We ran r²SCAN on substitutional Si on the Al sublattice at the Σ7 (321)/[-111] STGB in CsCl-type RuAl (replacing aluminum 2.2 Å from the grain-boundary plane, one solute atom for every 1.00 nm²) (remark: not checked against measurements) and found that its segregation energy relative to a substitutional site in bulk RuAl (negative = favorable segregation) is -0.03 eV.